Calculated properties

We ran r²SCAN+SOC on a (010)-oriented surface of HfAu5 (No. 65) (12.0 Å film) and found that its WF is 5.0 eV.
We ran r²SCAN on a (11-20)-oriented surface of PdFeTe2 (No. 164) (8.0 Å film) and found that its near-Fermi-level density of states (DOS, window half-width ≈ 0.2 eV) is 0.728 states/eV per atom, its spin polarization P close to the Fermi level is 29.34 % and its largest local spin magnetic moment μ_spin is 3.287 μB.
When a Si substitutional on Ga (SiGa) (9-fold site) in Gd4PdGa12 (No. 229) (1 in 24) is calculated with BEEF-vdW (remark: doubtful), the spin polarization P close to the Fermi level is -41.38 % and the total spin moment per cell is 55.14 μB.
We ran PBEsol on a (101)-oriented surface of Zr5VRu4 (No. 123) (12.7 Å film) and found that its near-Fermi-level density of states (DOS, window half-width ≈ 0.2 eV) is 0.663 states/eV per atom and its largest local spin magnetic moment μ_spin is 0.774 μB.